Calculated properties

According to binary-encounter-Bethe (BEB) theory on G0W0 levels//ωB97X-D3(BJ), gaseous CrO2Et2 (name: diethyldioxochromium) (remark: not checked against measurements) has a total electron ionization cross section at 12 eV of 0.346 Å², a total electron ionization cross section at 15 eV of 1.94 Å², a total electron ionization cross section at 20 eV of 5.94 Å², a total electron ionization cross section at 30 eV of 11.9 Å², a total electron ionization cross section at 50 eV of 17.1 Å² and a total electron ionization cross section at 70 eV of 18.5 Å².

According to r²SCAN, polar orthorhombic (Pca21) Hf0.5Zr0.5O2 with Tm on 12.5% of the cation sites and compensating vacancies on 3.12% of the O sites (stress-free, one quasi-random Hf14Zr14Tm4O62 cell, single domain, axis 1 the long one and 3 along the polarization as counted from fluorite) (remark: not checked against measurements; functionals disagree widely) has a 33 component of the piezoelectric stress tensor e of -0.52 C m⁻².

At the r²SCAN level, the 10 O atoms (those within 4 Å of the defect) at an O vacancy (charge +2; the missing O was bonded to 1 In, 1 Ga and 2 Zn; nearest metals Ga at 1.9 Å, Zn at 2.3 Å, Zn at 2.3 Å, In at 2.8 Å and Zn at 3.4 Å) in amorphous mixed oxide of indium, gallium and zinc in the atomic proportions 1:3:2 (remark: not checked against measurements; a learned potential made the glass; without the cell's charged background, about 0.2 eV higher per unit of positive charge) shows an average initial-state O 1s core-level binding energy shift relative to the same atoms in the defect-free structure of 0.12 eV.

At the HSE06 on r2SCAN geometries level, interstitial Ag at the S core of the 30° Shockley partial in ZnS in F-43m (Burgers vector 1/6⟨112⟩, line along ⟨110⟩, glide plane (111), core structure: glide set, unreconstructed, one defect per 15.2 Å of line) (remark: not checked against measurements) shows a lowest-formation-energy charge state in the dislocation core, E_F at midgap of 1 e, a stable q (bulk site, E_F − E_V = E_g/2) of 1 e and a +1/-1 charge-state transition energy in the bulk crystal, away from the dislocation, referenced to the bulk valence band edge of 3.23 eV.

According to HSE, the titanium–carbon complex (Ti(Hf)–C(O)) in ZrHfO4 in Pc (polar orthorhombic phase, Hf and Zr in alternate (001) planes, charge +1, spin 1/2, on the O site with 2 Hf and 1 Zr at a mean 2.11 Å, about C1 symmetry, nucleus: Hf with 6 O at 2.10 to 2.29 Å and 1 C at 2.29 Å, 2.29 Å from the atom with the most spin) (remark: this charge is never the stable one) has a net unpaired spin inside the atomic Voronoi polyhedron of 0.055 electrons, a N_s↑ − N_s↓ in the atom's PAW sphere of 0.002 electrons, a spin-up minus spin-down p occupation in the atom's PAW sphere of 0.004 electrons and a d-projected spin magnetization within the atom's PAW sphere of 0.041 electrons.

According to r²SCAN, W diffusion along the coincidence interface of Ru(0001) with bcc Ta(110) (matched at 6:5 surface cells, rotated by 19.5°, Ta strained by 0.2% and -1.8%) (remark: this method missed its lab check; an idealized interface; metastable, as the host can rebuild around the defect) has a ΔE for moving the solute from its most stable bulk Ru site to the segregation site (negative = downhill) of -0.10 eV.

According to r²SCAN, an In atom (bonded to 6 O at 2.09 to 2.53 Å) in In2O3 with an amorphous structure (defect-free, quenched sample 6) (remark: such values missed their lab check, which had only other elements; a learned potential made the glass) has a nuclear quadrupole interaction constant C_Q(¹¹⁵In) of 328 MHz and an electric field gradient asymmetry parameter of 0.58.

According to r2SCAN+rVV10, a single copper adatom on Al(111) whose surface layer is a quarter Pb (remark: the adatom is metastable, as it's lower once it enters or rearranges the surface; the added element's arrangement is assumed) has an adatom–surface-atom exchange energy of -0.698 eV.

At the r2SCAN+rVV10 level, the band of the antisymmetric C-H stretch of CH2 bonded to C and N (one mode per cell) at the reacting site after the step Si-H* + Hf(NEtMe)4 → Si-Hf(NEtMe)3* + HNEtMe on H:Si0.5Ge0.5(100)-2×1 with both atoms of every dimer singly H-terminated (1.2 nm² cell) (remark: one random arrangement of the alloy; the product may have lower forms) shows a vibrational frequency in the harmonic approximation of 2939 cm-1, a Morse estimate of the anharmonic vibrational wave number of 2804 cm-1 and a harmonic frequency with H replaced by D of 2180 cm-1.

According to ωB97M-V/SMD//B3LYP-D4, the breaking of the Ge-O bond in a cluster model of GeO2, Ge(OGeH3)2(OH)-OGeH3, on reaction with H3PO4 in the aqueous phase (3 further explicit waters, etchant at 1 mol/L, associative path) (remark: this method missed its lab check) has a gas-phase ΔE_el part of the activation Gibbs energy at 25 °C of -58.9 kJ mol⁻¹, a continuum solvation correction ΔΔG_solv to the free-energy barrier at 25 °C of 18.3 kJ mol⁻¹, a ΔZPE‡ at 25 °C of 10.0 kJ mol⁻¹, a thermal enthalpy component of the free energy barrier at 25 °C of -9.4 kJ mol⁻¹ and an activation entropy term −TΔS‡ at 25 °C of 80.4 kJ mol⁻¹.

At the HSE level, oxygen interstitial defect in a-In-Zn-O, In/Zn = 1/2 (mean over 4 sites with 2 In + 2 Zn around the defect's anion, Fermi level at the conduction band minimum, against ½O2) (remark: a learned potential made the glass; not checked against measurements, and a related check on crystals missed) shows a formation energy in charge state -2 of -0.44 eV.

At the HSE level, the hydrogen–vacancy complex (H(i)–v(S)) in molybdenite (MoS2) in P63/mmc (2H polytype, at the measured lattice, charge +1, C3v symmetry) shows a ⟨d(H–Mo)⟩ over 3 Mo neighbors of the defect H of 2.051 Å.

At the r2SCAN+rVV10 level, a free-standing (-111) film of 6 cation layers cut from monoclinic (P21/c) ZrO2 (bare, doped with 1 Zn for Zr and 1 O vacancy per 44 Å² cell, dopants in the outermost cation layer) (remark: not checked against measurements) shows an average bond-vector distortion on doping, cation layer 1 counted from the dopant side of 0.49 Å, an average bond-vector distortion on doping, cation layer 2 counted from the dopant side of 0.10 Å, an average bond-vector distortion on doping, cation layer 3 counted from the dopant side of 0.05 Å, an average bond-vector distortion on doping, cation layer 4 counted from the dopant side of 0.02 Å, an average bond-vector distortion on doping, cation layer 5 counted from the dopant side of 0.01 Å and an average bond-vector distortion on doping, cation layer 6 counted from the dopant side of 0.01 Å.

According to PBE0-D3(BJ)/SMD//B3LYP-D4, the aqueous cleavage of the Zn-O bond of Zn(OH)(H2O)2-OZn(OH)(H2O)2 (a cluster model of an oxide of In, Ga, Zn or Sn, such as IGZO or ITO) by two HF (3 further explicit waters, etchant at 1 mol/L, its parts already together, a path on which the metal first binds the new group) (remark: this method missed its lab check; includes the metal's uptake of water; the metal may hold too few waters; forms with a further bridge, which can be much lower, were left out) has a G_rel of intermediate 3 (bond intact, new non-H2O ligand on metal, zero at separated reactants, 25 °C) of -25.3 kJ mol⁻¹ and a Gibbs free energy change from the separated reactants to the product complex at 25 °C of -54.4 kJ mol⁻¹.

At the r2SCAN+rVV10 level, the band of the O-H stretch of hydrogen-bonded OH bonded to Si (the higher in wavenumber of 2 such; one mode per cell) at the reacting site after the step O-H* + SiMe3(NMe2) → O-SiMe3* + HNMe2 on (0001) surface of α-quartz SiO2 bearing 9.7 geminal silanols per nm² (1.4 nm² cell) (remark: the product may have lower forms) shows a mean bond length ⟨r⟩ of the stretching bonds of 0.975 Å, a k_∥ (Cartesian, interatomic, along the bond) of 43.1 eV/Å² and a d(H···O) of 1.81 Å.

According to rev-vdW-DF2 on r2SCAN+rVV10 geometries, one Ar atom on free-standing monolayer 1H-WS2 with a vacancy of one W and three of its S neighbours (cut from the upper face) (remark: r2SCAN+rVV10 missed its lab check on the few such cases measured; the defect has reconstructed, with an atom moved to another site; partly strain, at r2SCAN+rVV10's lattice constant) has a permeation transition-state energy relative to the gas phase of 3.89 eV, a ΔE‡ for permeation from the upper-side physisorbed minimum of 4.04 eV and a barrier E_b from the well in the pore to the highest-energy point of the transit of 4.03 eV.

According to HSE06 on r2SCAN geometries, an O atom (bonded to 2 In and 1 Zn; 3.84 Å from the defect) at interstitial H (charge +1; as a hydroxyl; nearest metals In at 2.6 Å, In at 2.7 Å, In at 3.0 Å, In at 3.1 Å and In at 3.1 Å) in amorphous oxide of In and Zn in the atomic ratio 2:1 (remark: such values missed their lab check; a learned potential made the glass; includes a lasting rearrangement of the glass) has a ¹⁷O quadrupolar coupling constant C_Q of -2.73 MHz.

At the dielectric-dependent r2SCAN hybrid on r2SCAN geometries level, As-site Bi at the Ga core of the vacancy-type Frank partial dislocation in GaAs in F-43m (Burgers vector 1/3⟨111⟩, line along ⟨110⟩, fault plane (111), lowest core structure found, one defect per 16.0 Å of line) (remark: the same calculation in r2SCAN missed its lab check in Si) shows a defect–dislocation binding energy for q = 0, positive for attraction of 0.76 eV.

At the r²SCAN level, an O atom (bonded to 2 In and 1 Ga; 3.25 Å from the defect) at an O vacancy (charge 0; the missing O was bonded to 2 In and 1 Ga; nearest metals In at 1.9 Å, In at 2.1 Å, Ga at 2.1 Å, In at 3.4 Å and In at 3.5 Å) in amorphous oxide of In and Ga in the atomic ratio 3:1 (remark: such values missed their lab check; a learned potential made the glass; it may ionize in a larger cell) shows a ¹⁷O quadrupolar coupling constant C_Q of 5.58 MHz and an electric field gradient asymmetry parameter of 0.21.

According to DD-PBE0 on HSE06 geometries, the sodium–gold complex (Na(i)–Au(Si)) in c-Si (charge +1, spin 1/2, about Cs symmetry, nucleus: Au with 4 Si at 2.42 to 2.49 Å and 1 Na at 2.68 Å, part of the defect, 2.42 Å from the atom with the most spin) (remark: transition-metal guests' couplings missed their lab check; the ground state is unsure) has a ¹⁹⁷Au isotropic hyperfine coupling constant of -25.5 MHz and a ¹⁹⁷Au hyperfine anisotropy parameter (A_∥ − a_iso)/2 of 15.8 MHz.

According to r2SCAN on r2SCAN+rVV10 geometries, one N2 molecule in a-SiO_x with x = 1.5 (simulation cell: Si44O66) (at one cell's lowest site, centred 3.11 Å from the nearest atom of the undisturbed glass, closest contact N to O 3.08 Å) (remark: not checked against measurements; the glass is a bond-switching model) has a solution energy (relative to the free gas, negative if bound) of -0.07 eV.

According to HSE, V_O containing one H in amorphous In_1Ga_1Sn_1O_x (mean over sites, Fermi level at the conduction band minimum, against ½O2 and ½H2) (remark: a learned potential made the glass; not checked against measurements; some of its traps are shallow in r2SCAN, and may ionise in a larger cell; at some sites another trap is over 1 eV lower) has a formation energy in charge state -1 of 4.77 eV.

At the HSE level, a rhenium-on-yttrium substitution in orthorhombic YF3 in Pnma (remark: this charge state isn't settled) shows a shortest Re–F bond length, q = -3 of 2.04 Å, a Re off-site displacement, q = -3 of 1.24 Å, a shortest Re–F bond length, q = -4 of 2.09 Å and a Re off-site displacement, q = -4 of 1.28 Å.

At the rev-vdW-DF2//r2SCAN+rVV10 level, the ligand transfer Cl* + H(Me2amd) → Me2amd* + HCl (Me2amd = N,N'-dimethylacetamidinate), which hands Me2amd to a top Ga atom (originally bonded to 3 N and 2 Cl) on Cl-covered GaN(0001) having three Cl atoms for each four uppermost Ga (1.05 nm² cell) (remark: not checked against measurements; includes a rearrangement after desorption; the polar slab has an unscreened field) shows a product desorption energy of -0.43 eV.